Calculated properties

a-HfO$_2$ slab with 6.7 surface OH per nm², Hf(NO3)4 adsorbed on a full inhibitor layer of aniline (bound by aniline + OH* → C6H6N* + H2O; 4.2 per nm²), less one molecule per cell,, cell footprint 1.19 nm², gas pressure set to 10 Pa by transition-state theory on HSE06-D3(BJ)//r²SCAN+rVV10 (remark: not checked against measurements; one patch of a glass that a learned potential made; with estimated vibrations) => lg θ$_{eq}$ for molecular adsorption at 250 °C, with no reactions considered -7.2
W(110) (clean surface), HfCl4 adsorbed on a full inhibitor layer of acetone (bound by acetone → C3H5O* + ½ H2; 4.7 per nm²), cell footprint 1.48 nm², gas pressure set to 10 Pa by transition-state theory on rev-vdW-DF2//r²SCAN+rVV10 (remark: not checked against measurements; the adsorbed precursor has a lower state, perhaps behind a barrier; with estimated vibrations) => lg θ$_{eq}$ for molecular adsorption at 250 °C, with no reactions considered -9.7
w-CoO(0001) with a bridging OH density of 5.7 × 10¹⁴ cm⁻² (Co native oxide model), H2 adsorbed on a full inhibitor layer of 3-hexyne (bound by hexyne + H* → C6H11*; 2.8 per nm²), cell footprint 1.40 nm², gas pressure set to 10 Pa by transition-state theory on rev-vdW-DF2//r²SCAN+rVV10 (remark: r2SCAN+rVV10 missed its lab check on layers' densities and losses; this method nearly closes the oxide's gap) => lg θ$_{eq}$ for molecular adsorption at 250 °C, with no reactions considered -6.2
Al$_2$O$_3$ (amorphous, bare surface), tricarbonyl(trimethylenemethane)ruthenium adsorbed on a full inhibitor layer of aniline (bound by aniline → C6H6N* + H*; 2.7 per nm²), cell footprint 1.11 nm², gas pressure set to 10 Pa by transition-state theory on HSE06-D3(BJ)//r²SCAN+rVV10 (remark: not checked against measurements; one patch of a glass that a learned potential made; with estimated vibrations) => lg θ$_{eq}$ for molecular adsorption at 250 °C, with no reactions considered -4.1
native oxide of molybdenum, modeled as amorphous MoO$_3$ with 4.1 OH per nm², bis(ethylcyclopentadienyl)ruthenium adsorbed on a full inhibitor layer of aniline (bound by aniline + OH* → C6H6N* + H2O; 2.7 per nm²), less one molecule per cell,, cell footprint 1.46 nm², gas pressure set to 10 Pa by transition-state theory on r²SCAN+rVV10 (remark: not checked against measurements; one patch of a glass that a learned potential made; with estimated vibrations) => lg θ$_{eq}$ for molecular adsorption at 250 °C, with no reactions considered -5.9
Cu(110) (clean surface), tricarbonyl(trimethylenemethane)ruthenium adsorbed on a full inhibitor layer of (dimethylamino)trimethylsilane (bound by SiMe3(NMe2) → SiC5H14N* + ½ H2; 1.9 per nm²), cell footprint 1.08 nm², gas pressure set to 10 Pa by transition-state theory on optB88-vdW//r²SCAN+rVV10 (remark: not checked against measurements; with estimated vibrations) => lg θ$_{eq}$ for molecular adsorption at 250 °C, with no reactions considered -6.6
methyl-terminated amorphous SiO$_2$ with residual OH (2.8 Si-CH$_3$ and 1.4 OH per nm²), a model of SiOCH, tris(tert-butoxy)(hydroxy)silane adsorbed on a full inhibitor layer of (dimethylamino)trimethylsilane (bound by SiMe3(NMe2) + H* → SiC3H9* + C2H7N; 0.7 per nm²), cell footprint 1.45 nm², gas pressure set to 10 Pa by transition-state theory on r²SCAN+rVV10 (remark: not checked against measurements; one patch of a glass that a learned potential made; the slab may have a lower form; with estimated vibrations) => lg θ$_{eq}$ for molecular adsorption at 250 °C, with no reactions considered -7.6
bare TiN(100) surface, dicobalt hexacarbonyl tert-butylacetylene adsorbed on a full inhibitor layer of butanethiol (bound by BuSH → C4H9S* + ½ H2; 5.6 per nm²), less one molecule per cell,, cell footprint 1.78 nm², gas pressure set to 10 Pa by transition-state theory on rev-vdW-DF2//r²SCAN+rVV10 (remark: not checked against measurements; its electronic state is in doubt; the reference layer relaxed to a lower form; with estimated vibrations) => lg θ$_{eq}$ for molecular adsorption at 250 °C, with no reactions considered -11.3
Ru(0001) (clean surface), tris(acetylacetonato)ruthenium adsorbed, cell footprint 1.57 nm², gas pressure set to 10 Pa by transition-state theory on optB88-vdW//r²SCAN+rVV10 (remark: not checked against measurements; crowded by its periodic images; the adsorbed molecule has a nearly broken bond) => lg θ$_{eq}$ for molecular adsorption at 250 °C, with no reactions considered 0.0
amorphous Si3N4 with 4.3 NH2 and 4.3 NH per nm², HfCl4 adsorbed on a full inhibitor layer of phenol (bound by phenol → C6H5O* + H*; 1.7 per nm²), 1.16 nm² cell, gas at 10 Pa by transition-state theory on HSE06-D3(BJ)//r²SCAN+rVV10 (remark: not checked against measurements; one patch of a glass that a learned potential made; the slab has a lower form; with estimated vibrations) => lg θ$_{eq}$ for molecular adsorption at 250 °C, with no reactions considered 0.0
a-Si$_2$N$_2$O with mixed termination (1.7 NH$_2$ + 3.4 OH + 3.4 NH per nm²), bis(cyclopentadienyl)ruthenium adsorbed, cell footprint 1.18 nm², gas pressure set to 10 Pa by transition-state theory on ωB97M-V//r²SCAN+rVV10 (remark: not checked against measurements; one patch of a glass that a learned potential made; the slab has a lower form) => lg θ$_{eq}$ for molecular adsorption at 250 °C, with no reactions considered -5.1
Mo(110), with half a layer of O in threefold hollows (2×1), MoO2Cl2 adsorbed, 1.12 nm² cell, gas at 10 Pa by transition-state theory on rev-vdW-DF2//r²SCAN+rVV10 (remark: not checked against measurements; a bond of the adsorbed molecule is much longer than in the gas) => lg θ$_{eq}$ for molecular adsorption at 250 °C, with no reactions considered 0.0